[DSH] Al2AsSb in Pmn21, at 3 GPa: calculated band gap = 1.40 eV
[BEEF-vdW] Lu4SnC2Bi in P-6m2: formation energy = -0.60 eV per atom